DFT results

With DFT (LDA), we obtain for ZrV2GaN [Cmcm] (remark: doubtful: it includes the strain energy of another functional's geometry) an E_mix (ref. Zr3GaN and V3GaN, both Cmcm) of 90.41 meV/atom.